bare wurtzite ZnO(10-10), C atom (in C9H24HfN3; bonded to 3 H and N; one of 3 alike) of the adsorbed product of the step Hf(NEtMe)4 → Hf(NEtMe)3* + NEtMe*, coverage 0.75 per nm²; HSE06 ΔSCF on r2SCAN+rVV10 geometries (remark: not checked against measurements; the product may have lower forms); core-level C 1s binding-energy shift relative to C bonded to 3 H and N in gaseous Hf(NEtMe)4, a mean over 4 such atoms 0.00 eV
gaseous pyridine, C atom (bonded to H, N and C; one of 2 alike), molecule in isolation; all-electron r2SCAN ΔSCF on r2SCAN+rVV10 geometries; C 1s XPS peak shift in binding energy, referenced to C with 4 bonded H neighbours in CH4 vapour 0.48 eV
0.5 ML O(3-fold hollow)/W(110)-(2×1), C atom (in C2H5; bonded to 2 H and C, and to 2 W of the surface) of the adsorbed product of the step ZnEt2 → ZnEt* + Et*, adsorbate coverage of 0.88 per nm²; r2SCAN ΔSCF on r2SCAN+rVV10 geometries (remark: not checked against measurements; the product may have lower forms); C 1s core-level shift vs. C bonded to 3 H and C in gaseous DEZ (adsorbate-free surface work function added) -1.60 eV; initial-state part of the C 1s shift (relative to C bonded to 3 H and C in gaseous ZnEt2, after adding the adsorbate-free surface's work function) 1.70 eV; final-state (screening) part of the C 1s shift (relative to C bonded to 3 H and C in gaseous ZnEt2, after adding the adsorbate-free surface's work function) -3.30 eV
bare monoclinic-phase ZrO2 (-111) substrate, C atom (bonded to H and 2 C; one of 5 alike) of intact adsorbed aniline, adsorbate coverage of 0.75 per nm²; HSE06 ΔSCF on r2SCAN+rVV10 geometries (remark: not checked against measurements); core-level C 1s binding-energy shift relative to C bonded to H and 2 C in gaseous aniline, a mean over 5 such atoms 0.13 eV
InP, C_P-P_In, charge -1, atom: C with 1 P at 1.73 Å and 3 In at 2.32 Å, part of the defect; r2SCAN ΔSCF (remark: such values missed their lab check; one k-point can split like atoms by about 0.3 eV); C 1s binding energy minus that of carbon substituting for phosphorus in charge state -1 0.44 eV; C 1s initial-state CLS vs. C_P (q = -1) 0.30 eV; final-state contribution to the C 1s core-level shift relative to C on the P site in charge state -1 0.14 eV
pristine NiSi(010) in the Pnma setting with b as the smallest lattice parameter, C atom (bonded to H, 2 C and Ru, and to Ni of the surface) of intact adsorbed RuCp2, adsorbate coverage of 0.89 per nm²; PBEsol ΔSCF on r2SCAN+rVV10 geometries (remark: not checked against measurements; the thin slab distorts; the surface is metastable, as it has a lower form; partly dissociated, with a bond stretched by over 18%); C 1s core-level shift relative to C bonded to H, 2 C and Ru in gas-phase RuCp2 (adsorbate-free surface's work function added) -0.69 eV
amorphous Ta2O5 with 4.7 OH per nm², C atom (in C6H16HfN2; bonded to 3 H and C; one of 2 alike) of the adsorbed product of the step O-H* + O-Hf(NEtMe)3* → (O)2Hf(NEtMe)2* + HNEtMe (earlier: Hf(NEtMe)4 binds at O-H and loses NEtMe as HNEtMe), coverage 0.79 per nm²; PBEsol ΔSCF on r2SCAN+rVV10 geometries (remark: not checked against measurements; one small patch, and a learned potential made the glass; the surface is metastable, as it has a lower form; the product may have lower forms); C 1s binding energy shift relative to C bonded to 3 H and one C in gas-phase Hf(NEtMe)4 -0.71 eV
non-crystalline Al2O3 carrying 7.2 OH per nm² of surface, C atom (in a molecule with no bond to the surface; bonded to 3 H and C; one of 2 alike) of intact adsorbed tricarbonyl(2,3-dimethylbutadiene)ruthenium, adsorbate coverage of 0.90 per nm²; PBEsol ΔSCF on r2SCAN+rVV10 geometries (remark: not checked against measurements; one small patch, and a learned potential made the glass; the surface is metastable, as it has a lower form); core-level C 1s binding-energy shift (relative to C bonded to 3 H and C in gaseous Ru(dmbd)(CO)3) -0.64 eV
adsorbate-free Ta(110), C atom (in C2H5N; bonded to 2 H and N, and to 2 Ta of the surface) of reacted SiMe2(NMe2)2 (split into C4H12NSi (on Ta), C2H5N (on Ta) and H (on Ta)), adsorbate coverage of 0.81 per nm²; PBEsol ΔSCF on r2SCAN+rVV10 geometries (remark: not checked against measurements; other products may be lower); vacuum-referenced C 1s binding-energy shift (work function of the adsorbate-free surface added) vs. gas-phase SiMe2(NMe2)2 (C bonded to 3 H and N) -1.20 eV
pristine AlN (10-10) facet, C atom (bonded to 2 F and C, and to N of the surface) of intact adsorbed hexafluorobutadiene, adsorbate coverage of 1.08 per nm²; r2SCAN ΔSCF on r2SCAN+rVV10 geometries (remark: not checked against measurements; at best metastable, as a reacted form is lower); ΔBE(C 1s) vs. C bonded to 2 F and C in C4F6(g) -1.21 eV; initial-state C 1s CLS vs. C with 2 F and one C as nearest neighbors in C4F6 vapor 0.00 eV; final-state contribution to the C 1s core-level shift relative to C bonded to 2 F and C in gas-phase C4F6 -1.21 eV
bare MgO(100), C atom (in C5HF6O2; bonded to O and 2 C; one of 2 alike) of reacted hexafluoroacetylacetone (enol) (split into C5HF6O2 (on Mg) and H (on O)), coverage 0.71 per nm²; HSE06 ΔSCF on r2SCAN+rVV10 geometries (remark: not checked against measurements; other products may be lower; less sure, as electrons probably drifted into a level that the hole pulls down); core-level C 1s binding-energy shift (relative to C bonded to O and 2 C in gaseous Hhfac, a mean over 2 such atoms) -2.11 eV
bare anatase TiO2(101), C atom (in C6H14N; bonded to H, N and 2 C; C-N 1.48 Å, C-C 1.53 Å) of the adsorbed product of the step SiH3* → SiH2* + H* (earlier: SiH3(NiPr2) dissociates at its bond to NiPr2), coverage 0.86 per nm²; r2SCAN ΔSCF on r2SCAN+rVV10 geometries (remark: not checked against measurements; the product may have lower forms); core-level C 1s binding-energy shift (relative to C bonded to H, N and 2 C in gaseous SiH3(NiPr2)) -0.99 eV; initial-state part of the C 1s shift (relative to C bonded to H, N and 2 C in gaseous SiH3(NiPr2)) 0.38 eV; final-state (screening) part of the C 1s shift (relative to C bonded to H, N and 2 C in gaseous SiH3(NiPr2)) -1.37 eV
4H-SiC, C_Si-F_C, 4H polytype, charge -3, on the Si site with 4 C at 1.89 to 1.90 Å, atom: C with 3 Si at 1.76 to 1.77 Å, 2.4 Å from the defect; HSE06 ΔSCF on r2SCAN geometries (remark: such values missed their lab check); ΔEB(C 1s) relative to the same site in the perfect lattice -3.34 eV; C 1s core-level binding energy shift relative to the average over C sites in the perfect crystal -3.31 eV
4H-SiC/SiO2 heterostructure formed on the polar faces, C atom (bonded to 1 H at 1.08 Å and 3 Si at 1.85 to 1.86 Å; bonded to the added H; 3.9 Å into the 4H-SiC from the interface at the Si face (0001) of 4H-SiC) at a Si vacancy with added 3 H (charge -1; 3.4 Å into the 4H-SiC from the interface at the Si face (0001) of 4H-SiC) in a stack; r2SCAN ΔSCF on HSE06 geometries (remark: atoms' shifts narrowly missed their lab check; one small model of the interface); C 1s core-level shift relative to the mean binding energy inside defect-free 4H-SiC -0.49 eV
bare monoclinic-phase HfO2 (001) substrate, C atom (bonded to 2 O, and to O and Hf of the surface) of intact adsorbed CO2, adsorbate coverage of 0.95 per nm²; r2SCAN ΔSCF on r2SCAN+rVV10 geometries (remark: not checked against measurements; the surface is metastable, as it has a lower form; less sure, as electrons probably drifted into a level that the hole pulls down); C 1s XPS peak shift in binding energy, referenced to C with 2 bonded O neighbours in CO2 vapour -1.77 eV; electronic relaxation part of the carbon 1s XPS shift, referenced to C attached to 2 O in CO2 vapour -2.92 eV
hydroxylated rutile SnO2(110) with terminal OH groups at 4.7 per nm² and bridging OH groups at 4.7 per nm², C atom (in C2F3O2; bonded to 3 F and C) of the adsorbed product of the step OH* + CF3COOH → O2CCF3* + H2O, adsorbate coverage of 0.78 per nm²; PBEsol ΔSCF on r2SCAN+rVV10 geometries (remark: not checked against measurements; the product may have lower forms); ΔBE(C 1s) vs. C bonded to 3 F and C in CF3COOH(g) -1.97 eV
0.5 ML O(3-fold hollow)/Mo(110)-(2×1), C atom (in C6H14N; bonded to 3 H and C; one of 4 alike) of the adsorbed product of the step SiH3(NiPr2) → SiH3* + NiPr2*, adsorbate coverage of 0.89 per nm²; r2SCAN ΔSCF on r2SCAN+rVV10 geometries (remark: not checked against measurements; the product may have lower forms); vacuum-referenced C 1s binding-energy shift (work function of the adsorbate-free surface added) vs. gas-phase SiH3(NiPr2) (C bonded to 3 H and C) -0.96 eV; initial-state contribution to the C 1s core-level shift relative to C bonded to 3 H and C in gas-phase SiH3(NiPr2) (work function of the adsorbate-free surface added) 0.82 eV; core-hole relaxation part of the work-function-corrected ΔEB(C 1s) w.r.t. C attached to 3 H and C in gas-phase SiH3(NiPr2) (adsorbate-free surface's φ added) -1.78 eV
h-BN in P63/mmc, C on B's site next to a vacancy of N, at the measured lattice, charge 0, atom: C with 2 N at 1.38 Å, part of the defect; r2SCAN ΔSCF (remark: such values missed their lab check); C 1s binding energy minus that of carbon substituting for nitrogen in charge state -1 5.72 eV; C 1s initial-state CLS vs. C_N (q = -1) 6.01 eV; final-state contribution to the C 1s core-level shift relative to C on the N site in charge state -1 -0.29 eV
pristine GaAs (110) facet, C atom (bonded to 3 H and Al; one of 2 alike) of intact adsorbed AlMe3, adsorbate coverage of 0.74 per nm²; PBEsol ΔSCF on r2SCAN+rVV10 geometries (remark: not checked against measurements); C 1s CLS (reference: C bonded to 3 H and Al in TMAl gas) -1.04 eV
adsorbate-free Ir(111), C atom (in C2H4; bonded to 2 H and C, and to Ir of the surface; one of 2 alike) of the adsorbed product of the step Et* → CH2=CH2* + H* (earlier: Et is adsorbed alone), adsorbate coverage of 0.98 per nm²; r2SCAN ΔSCF on r2SCAN+rVV10 geometries (remark: not checked against measurements; the product may have lower forms); vacuum-referenced C 1s binding-energy shift (work function of the adsorbate-free surface added) vs. gas-phase C2H6 (C bonded to 3 H and C) -2.21 eV; initial-state contribution to the C 1s core-level shift relative to C bonded to 3 H and C in gas-phase C2H6 (work function of the adsorbate-free surface added) 1.58 eV; core-hole relaxation part of the work-function-corrected ΔEB(C 1s) w.r.t. C attached to 3 H and C in gas-phase C2H6 (adsorbate-free surface's φ added) -3.79 eV
α-cristobalite SiO2(101) with 4.9 single silanols per nm², C atom (in C5H7NiO2; bonded to H and 2 C) of the adsorbed product of the step O-H* + Ni(acac)2 → O-Ni(acac)* + Hacac, coverage 0.61 per nm²; PBEsol ΔSCF on r2SCAN+rVV10 geometries (remark: not checked against measurements; the product may have lower forms); core-level C 1s binding-energy shift (relative to C bonded to H and 2 C in gaseous Ni(acac)2) 0.50 eV
clean β-Ga2O3(010) surface, C atom (bonded to O and 2 C, and to O of the surface) of intact adsorbed acetylacetone (enol), adsorbate coverage of 0.73 per nm²; PBEsol ΔSCF on r2SCAN+rVV10 geometries (remark: not checked against measurements; the surface is metastable, as it has a lower form; at best metastable, as a reacted form is lower; a bond of the surface opens); C 1s CLS (ref. C in gas-phase acacH, bonded to O and 2 C, heavy-neighbour distances 1.31, 1.38 and 1.49 Å) 0.34 eV
pristine GaN (10-10) facet, C atom (bonded to 2 H and C, and to Ga of the surface) of intact adsorbed C2H4, adsorbate coverage of 1.01 per nm²; PBEsol ΔSCF on r2SCAN+rVV10 geometries (remark: not checked against measurements); ΔBE(C 1s) vs. C bonded to 2 H and C in C2H4(g) -2.29 eV
diamond(100)-2×1, clean, symmetric-dimer model, C atom (in CH3; bonded to 3 H, and to C of the surface) of reacted SiMe3(NMe2) (split into C4H12NSi (on C) and CH3 (on C)), adsorbate coverage of 0.99 per nm²; HSE06 ΔSCF on r2SCAN+rVV10 geometries (remark: not checked against measurements; other products may be lower); C 1s core-level shift (CLS) from the C site with 3 H and one Si as nearest neighbors in an isolated DMATMS molecule 0.14 eV